Compound	System	Method	Remark	C 1s BE (vs. E_vac of the adsorbate-free surface, one-point calibration to experiment) [eV]
pristine anatase TiO2(101)	C atom (bonded to 3 H and S) of intact adsorbed MeSH, at a coverage of 0.86/nm²	PBEsol ΔSCF on r²SCAN+rVV10 geometries	its lab check passed, but had no case like this	291.01
α-cristobalite SiO2(101) slab with single (Q3) silanols at a coverage of 4.9 nm⁻²	C atom (in C2H6ClO3Si; bonded to 3 H and O) of the adsorbed product of the step O-SiMe2Cl* + O3 → O-SiMeCl(OOOMe)* (earlier: SiMe2Cl2 binds at O-H and loses Cl as HCl), at a coverage of 0.61/nm²	r²SCAN ΔSCF on r²SCAN+rVV10 geometries	its lab check passed, but had no case like this; the product may have lower forms	292.29
hydroxylated α-Al2O3(0001), with 15.3 bridging OH per nm²	C atom (in a molecule with no bond to the surface; bonded to H and 2 C; one of 4 alike) of intact adsorbed benzotriazole, coverage 0.73 per nm²	PBEsol ΔSCF on r²SCAN+rVV10 geometries	its lab check passed, but had no case like this	289.58
clean Si(111)-(2×2) adatom–rest-atom surface	C atom (bonded to H and 2 C, and to Si of the surface; one of 2 alike) of intact adsorbed aniline, at a coverage of 0.65/nm²	r²SCAN ΔSCF on r²SCAN+rVV10 geometries	the real surface's full reconstruction is left out	289.12